First-principles data

Mn2Al3 (No. 139) by r²SCAN => interband part of Im ε(ω) at a photon energy of 0.5 eV 80, interband part of Im ε(ω) at a photon energy of 0.75 eV 48, interband part of Im ε(ω) at a photon energy of 1 eV 39, interband part of Im ε(ω) at a photon energy of 1.25 eV 36, interband part of Im ε(ω) at a photon energy of 1.5 eV 36, interband part of Im ε(ω) at a photon energy of 2 eV 25
Y6CSe2S3 (C2/m) by r²SCAN => interband part of Im ε(ω) at a photon energy of 3 eV 3.2, interband part of Im ε(ω) at a photon energy of 5 eV 5.0